{"compound": "surface reaction BOC(CH3)(CHC(CH3)(O))(ads) → acac(ads) + B(ads) on Mo(110)", "system": "acac: acetylacetonate", "method": "harmonic transition-state theory on optB88-vdW//rev-vdW-DF2", "remark": "the same calculation in rev-vdW-DF2 missed its lab check on barriers", "200 °C forward rate constant, log10(k/s⁻¹)": 1.1, "300 °C forward rate constant, log10(k/s⁻¹)": 3.0, "400 °C forward rate constant, log10(k/s⁻¹)": 4.4, "log10 of the reverse rate constant in s⁻¹ at 300 °C, per site at unit coverages": 1.2}
{"compound": "bond scission of adsorbed CH3C(O)2CHC(CH3)O that gives CH3C(O)2CHC(CH2)O* and H* on ruthenium (10-15)", "method": "harmonic transition-state theory on optB88-vdW//rev-vdW-DF2", "remark": "the same calculation in rev-vdW-DF2 missed its lab check on barriers", "200 °C forward rate constant, log10(k/s⁻¹)": 10.4, "300 °C forward rate constant, log10(k/s⁻¹)": 10.8, "400 °C forward rate constant, log10(k/s⁻¹)": 11.0, "log10 of the reverse rate constant in s⁻¹ at 300 °C, per site at unit coverages": 4.8}